Computed values

With optB88-vdW, we obtain for Mg₂LaNi₉ [R-3m, No. 166] (-0.5% biaxial strain in the (0001) plane) (remark: doubtful) a spin polarisation of the electronic states near the Fermi level of -14.98 %. With DFT-LDA, we obtain for YVSe4 [P-6m2] a spin polarisation of the electronic states near the Fermi level of -9.64 % and a maximum site-projected spin moment of 0.884 μ_B. With r2SCAN meta-GGA, we obtain for Li4MnCo3O8 [R-3m] (remark: doubtful: the average over energy may be far from the value at the Fermi level itself, and can even change the other way) a spin polarisation of the electronic states near the Fermi level of -37.94 %. Calculations on rutile VO₂ [P4₂/mnm, No. 136] with r2SCAN meta-GGA yield a spin polarisation of the electronic states near the Fermi level of 100 % and a maximum site-projected spin moment of 1.109 μ_B. Calculations on BaFe2SnO6 [P4/mmm] with r2SCAN meta-GGA yield a spin polarisation of the electronic states near the Fermi level of 41.27 % and a maximum site-projected spin moment of 3.444 μ_B. Calculations on cubic PbVO3 [Pm-3m] with WC (remark: doubtful) yield a spin polarisation of the electronic states near the Fermi level of 35.27 % and a maximum site-projected spin moment of 0.520 μ_B. With DFT (PBE), we obtain for HgCo2O3 [Cm] (remark: doubtful) a spin polarisation of the electronic states near the Fermi level of -58.73 %. With DFT (PBE), we obtain for MnFePd₆ [Fm-3m, No. 225] (+3% biaxial strain in the (001) plane, other dimensions held) (remark: doubtful) a spin polarisation of the electronic states near the Fermi level of -29.10 %. Calculations on FeNiB₂ [Amm2, No. 38] (+2.4% uniaxial strain along [010]) with DFT-LDA (remark: doubtful) yield a spin polarisation of the electronic states near the Fermi level of -19.79 %. With DFT (PBE), we obtain for BiRuLa2O6 [R3] a spin polarisation of the electronic states near the Fermi level of -98.75 % and a maximum site-projected spin moment of 0.773 μ_B. With DFT (PBE), we obtain for Mn₂CoNi [Pmmm, No. 47] (+0.75% biaxial strain in the (100) plane) (remark: doubtful) a spin polarisation of the electronic states near the Fermi level of -18.22 %. With DFT (PBEsol), we obtain for Ba2RuTiO6 [P4/mmm] (remark: doubtful) a spin polarisation of the electronic states near the Fermi level of 8.71 % and a maximum site-projected spin moment of 0.145 μ_B. Calculations on SrCaRu₂O₆ [P4/mmm, No. 123] (at 8 GPa) with DFT (PBEsol) yield a spin polarisation of the electronic states near the Fermi level of 9.66 %. Calculations on a 2D slab of VSnSe₄ (-2% uniaxial strain in its plane, at right angles to a shortest lattice vector) with DFT (PBEsol) (remark: doubtful) yield a spin polarisation of the electronic states near the Fermi level of 39.53 % and a maximum site-projected spin moment of 0.632 μ_B. With r2SCAN meta-GGA, we obtain for Gd₂Au₂GaSb [P-6m2, No. 187] (remark: doubtful) a spin polarisation of the electronic states near the Fermi level of 18.90 %. With r2SCAN+rVV10, we obtain for CdBeTiPb₂ [P4/nmm, No. 129] a spin polarisation of the electronic states near the Fermi level of -10.89 % and a maximum site-projected spin moment of 0.967 μ_B. Calculations on Fe₆Co [C2/m, No. 12] (+1.6% biaxial strain in the (001) plane) with DFT (PBE) (remark: doubtful) yield a spin polarisation of the electronic states near the Fermi level of 15.61 %. Calculations on FeCoNi₂ [Pmmm, No. 47] (-3% biaxial strain in the (001) plane) with DFT (PBEsol) yield a spin polarisation of the electronic states near the Fermi level of -64.02 %, a maximum site-projected spin moment of 2.563 μ_B and a mean in-plane stress σ∥ (positive = tensile) of -15.87 GPa. With DFT (PBEsol), we obtain for CoNi₄Cu₅ [P-6m2, No. 187] (at 20 GPa) a spin polarisation of the electronic states near the Fermi level of -23.89 %. With LAK, we obtain for Ba₂CeMoSe₆ [P4/mmm, No. 123] (remark: doubtful) a spin polarisation of the electronic states near the Fermi level of 68.35 % and a maximum site-projected spin moment of 1.855 μ_B. With DFT (PBE), we obtain for CuNdO₂ [I4₁/amd, No. 141] a spin polarisation of the electronic states near the Fermi level of 88.63 % and a maximum site-projected spin moment of 2.808 μ_B. Calculations on Mn2PAs [Pmn21] (+3% biaxial strain in the (001) plane) with DFT (PBE) yield a spin polarisation of the electronic states near the Fermi level of -39.61 % and a maximum site-projected spin moment of 1.802 μ_B. Calculations on MnFeCo₃Ni₃ [R-3m, No. 166] with DFT (PBEsol) yield a spin polarisation of the electronic states near the Fermi level of -21.00 % and a maximum site-projected spin moment of 2.779 μ_B. Calculations on a 2D slab of NiCrS₂Br₂ with AM05 (remark: doubtful) yield a spin polarisation of the electronic states near the Fermi level of -33.53 %.